Simulation summary

- pristine NiSi(010) in the Pnma setting with b as the smallest lattice parameter, surface Si atom (bonded to 4 Ni and Si, and to O of the adsorbate; 0.1 Å above the adsorbate-free surface's top heavy atom) beside adsorbed atomic O, coverage 0.89 per nm²: r2SCAN ΔSCF on r2SCAN+rVV10 geometries (remark: its lab check passed, but had no case like this; the thin slab distorts; the surface is metastable, as it has a lower form; a bond of the surface opens) Si 2p3/2 core-level binding energy relative to EF (calibrated against one experimental peak) 99.89 eV, Si 2p3/2 chemical shift referenced to the substrate's own Si 2p3/2 line 0.32 eV, initial-state contribution to the Si 2p3/2 core-level shift relative to the substrate peak 0.19 eV, final-state (screening) contribution to the Si 2p3/2 binding energy shift from the substrate line 0.13 eV
- Ru2Al3 (space group I4/mmm), O at a vacancy trap on the Al sublattice, the lowest of the inequivalent Al sites: r2SCAN+rVV10 on rescaled r2SCAN geometries (remark: not checked against measurements) common logarithm of the vacancy content per matrix atom that puts half of the O in O–vacancy complexes at 100 °C -17.3, common logarithm of the vacancy content per matrix atom that puts half of the O in O–vacancy complexes at 400 °C -9.8, common logarithm of the vacancy content per matrix atom that puts half of the O in O–vacancy complexes at 800 °C -6.4